Computed values

compound, symmetry, experimental value, method, remark, result
SrAl₂Si₂O₈, C2/c, -, r²SCAN, -, aluminum 3p occupation number per atom 0.7; occupied Al 3p band centre relative to the VBM -3.36 eV; silicon 3p occupation number per atom 0.9; occupied Si 3p band centre relative to the VBM -3.85 eV; oxygen 2p occupation number per atom 5.2; occupied O 2p band centre relative to the VBM -2.29 eV
VMn₂Co₅, I4/mmm, -, r²SCAN, -, site-resolved magnetic moment (V) -0.36 μB; site-resolved magnetic moment (Mn) 3.46 μB
Y₂In₃UTe₆, C2/m, -, r²SCAN+rVV10, -, effective mass of holes along c* 0.15 m0; hole effective mass along the a axis 0.25 m0; hole effective mass along b 0.25 m0
KPbPuCl₆, P4₂nm, -, r²SCAN+U, -, depth of the other spin channel's band edge below the valence band maximum 1.21 eV; onset of opposite-spin states above the bottom of the conduction band 1.56 eV
Li4FePdO6, C2, -, HSE06, -, calculated direct gap Eg^dir 1.43 eV
filled skutterudite SrOs₄Sb₁₂, -, -, r²SCAN, -, interband ε2 at 0.5 eV 21; interband ε2 at 0.75 eV 6.2; interband ε2 at 1 eV 7.0; interband ε2 at 1.25 eV 6.3; interband ε2 at 1.5 eV 4.4; interband ε2 at 2 eV 11
Ni7Rh2Pd, P-1, -, r²SCAN, -, dNN(Ni–Rh) 2.47 Å; Ni–Ni nearest-neighbor distance 2.48 Å; dNN(Ni–Pd) 2.57 Å
Rb₂AgCuF₆, Fm3̄m, -, HSE06, -, calculated direct gap Eg^dir 1.51 eV
Zr₃TcZn₂, P4/mmm, -, r²SCAN, -, ε′(633 nm) 7.7; imaginary relative permittivity (2nk) at 633 nm 25
Ni₆ZnIn, P4/mmm, -, r²SCAN, -, d(log moment)/d(log volume) 1.02; bulk modulus −V(∂P/∂V) 181 GPa
ZrNb, Pmmn, "Nb0.5Zr0.5 (alloy, bcc, Im-3m): Debye temperature = 238 K (calorimetric)", r²SCAN, "metallic, and in good metals electrons carry most of the heat", B/G ratio 3.70; longitudinal wave velocity 4.64 km s⁻¹; shear wave velocity 2.07 km s⁻¹; average speed of sound 2.33 km s⁻¹; Debye temperature 253 K; minimum phonon thermal conductivity 0.65 W/(m·K)
Sc₂Pd₃Ge₂, C2/m, -, r²SCAN, -, average volume of scandium atoms by Bader partitioning 11.1 Å^3; average volume of palladium atoms by Bader partitioning 19.2 Å^3; average volume of germanium atoms by Bader partitioning 19.5 Å^3
AgGaCr₄S₈, F4̄3m, -, r²SCAN, -, occupied Cr 3d band centre relative to the VBM -2.06 eV; sulfur 3p occupation number per atom 4.7; occupied S 3p band centre relative to the VBM -3.09 eV
AcMnTeO6, Cc, -, r²SCAN+U shifted to the HSE06 gap, -, refractive index in the long-wavelength limit 1.91; clamped-ion dielectric permittivity ε(∞) 3.66; index of refraction n for 589 nm light 1.96; long-wavelength birefringence 0.095; birefringence Δn at 589 nm 0.116; Abbe number 23
Zr₇O₈N₄, P1, -, r²SCAN, -, pressure coefficient of the band gap dE_g/dP 5.3 meV/GPa; calculated volumetric deformation potential of the energy gap -1.15 eV; calculated dE_g^dir/d ln V -1.05 eV; bulk modulus −V(∂P/∂V) 216 GPa
Sb3As2, R-3m, -, r²SCAN+rVV10, -, product of resistivity and electron mean free path along the least favourable axis 7.65 ×10⁻¹⁶ Ω m²
MgAl₂O₄, Imma, "MgAl2O4 (Fd-3m): Young's modulus = 238 GPa (ceramic); MgAl2O4 (spinel, Fd-3m): shear modulus = 108.5 GPa (298 K, isotropic average), Poisson's ratio = 0.26 (ceramic, Raytran spinel), density = 3.6 g/cm³ (296 K), bulk modulus = 203.1 GPa", r²SCAN, -, G-modulus 131 GPa; Young's modulus E 325 GPa; Poisson's ratio (μ) 0.24; ρ_calc 3.64 g/cc; bulk modulus −V(∂P/∂V) 211 GPa; elastic anisotropy (universal index) 0.40
Ti4VRu5, P4/mmm, -, r²SCAN, -, magnetization M 0.00 μB/atom
Sc₃As₂, P4/m, -, r²SCAN, -, single-crystal elastic constant C11 159 GPa; single-crystal elastic constant C12 58.6 GPa; single-crystal elastic constant C13 48.7 GPa; single-crystal elastic constant C33 136 GPa; single-crystal elastic constant C44 48.0 GPa; single-crystal elastic constant C66 52.1 GPa
CoVO₃, P1̄, -, r²SCAN+U, -, "me* (DOS) 14 m0; conduction-band effective DOS at 300 K 1.4e+21 cm⁻³; energy offset of the next same-spin conduction band 0.04 eV; effective mass of holes 17 m0; m*_DOS,h 20 m0; effective DOS Nv (T = 300 K) 2.2e+21 cm⁻³"
V₂GaSn₂, Cmce, -, r²SCAN, -, ε′(633 nm) 9.7; imaginary relative permittivity (2nk) at 633 nm 26
LaCuZn₂, F4̄3m, -, r²SCAN, -, ε′(633 nm) -14; imaginary relative permittivity (2nk) at 633 nm 22
ordered In₀.₅Ga₀.₅Sn₂, Immm, -, r²SCAN, -, volume-normalized absorption cross section of a small nanosphere in water (400–700 nm) 4.9 μm²/μm³; volume-normalized absorption cross section of a small nanosphere in water (700–1350 nm) 1.3 μm²/μm³
CoNiIr, Imm2, -, r²SCAN, -, dNN(Ni–Ir) 2.55 Å; dNN(Co–Ir) 2.56 Å